Simulation summary

Compound, Symmetry, System, Theory, Remark, Result
VFe2Pt9, P4/mmm, "neutral V-on-Pt antisite (site 1 of 4), 48-atom cell", r2SCAN+rVV10, doubtful, total spin magnetic moment of the cell 45.67 μ_B
Fe2Si3, P-3m1, "neutral Si vacancy (6-fold site), 30-atom cell", DFT-PBEsol, doubtful, total spin magnetic moment of the cell 3.05 μ_B
2H-copper aluminum dioxide, -, "Sb substituting for Cu, 1-in-8 replacement", WC, doubtful, total spin magnetic moment of the cell 0.000 μ_B
anorpiment (arsenious sulfide), -, "Pb substituting for As (site 1 of 4), 1-in-16 replacement", MS-B86bl, doubtful, total spin magnetic moment of the cell 0.498 μ_B; maximum site-projected spin moment 0.058 μ_B
MgCd3Te4, Pm, "In substituting for Cd (site 3 of 3), 1 in 12", DFT-HSE06, doubtful, total spin magnetic moment of the cell 1 μ_B
orthorhombic magnesium silicon nitride, -, "Se substituting for N (site 1 of 2), 1-in-16 replacement", DFT-PBEsol, -, total spin magnetic moment of the cell 1 μ_B; maximum site-projected spin moment 0.094 μ_B
tetragonal NbVO5, "P4/nmm, tetragonal", "neutral vanadium vacancy, 28-atom simulation cell", DFT-r2SCAN, -, total spin magnetic moment of the cell 5 μ_B; maximum site-projected spin moment 0.964 μ_B
LiScRhSb, F-43m, "neutral Rh-on-Li antisite, 64-atom cell", N12-SX, -, total spin magnetic moment of the cell 2 μ_B; maximum site-projected spin moment 0.928 μ_B
Zr3GeO8, I-42m, "C substituting for O (4-fold site), 1 in 16", DFT-r2SCAN, -, total spin magnetic moment of the cell 2 μ_B; maximum site-projected spin moment 0.985 μ_B
YCrO4F, C2/m, "neutral O vacancy (site 1 of 3), 28-atom cell", MGGAC, -, total spin magnetic moment of the cell 1.991 μ_B; maximum site-projected spin moment 1.872 μ_B
CaTiGeO5, C2/c, "Ga substituting for Ge, 1 in 4", DFT-PBEsol, -, total spin magnetic moment of the cell 1 μ_B; maximum site-projected spin moment 0.155 μ_B
triclinic Li4WO5, "P-1, triclinic", "Pb substituting for Li (site 2 of 5), 1-in-16 replacement", r2SCAN+rVV10, -, total spin magnetic moment of the cell 1 μ_B; maximum site-projected spin moment 0.158 μ_B
orthorhombic In3Al3B2N8, "Cmm2, orthorhombic", "Sn substituting for In (site 2 of 2), 1-in-6 replacement", optB86b-vdW, doubtful, total spin magnetic moment of the cell 0.498 μ_B; maximum site-projected spin moment 0.053 μ_B
tetragonal CsNa2TaS4, "I-42m, tetragonal", "Cd substituting for Na, 1-in-8 replacement", DFT-PBEsol, -, total spin magnetic moment of the cell 0.918 μ_B; maximum site-projected spin moment 0.134 μ_B
tetragonal SiGe, "P-4m2, tetragonal", "neutral Ge vacancy (next to 2 Ge and 2 Si), 64-atom simulation cell", DFT (LDA), doubtful, total spin magnetic moment of the cell 0.000 μ_B
orthorhombic ditantalum pentoxide, "Pmmn, orthorhombic", "As substituting for O (site 1 of 3), 2.5% As substitution", r2SCAN+D3(BJ)-ATM, -, total spin magnetic moment of the cell 1 μ_B; maximum site-projected spin moment 0.454 μ_B